DFT results

1. Sb_1 on monolayer WSe$_{2}$: r2SCAN+rVV10 shortest distance to an Se atom at the most stable adsorption site 3.60 Å, perpendicular height over the clean surface's highest atom, in the most favorable site 3.08 Å, Bader charge in the most favourable adsorption site 0.05 e, absolute Hirshfeld spin moment of the adatom at its most stable site 2.66 Bohr magnetons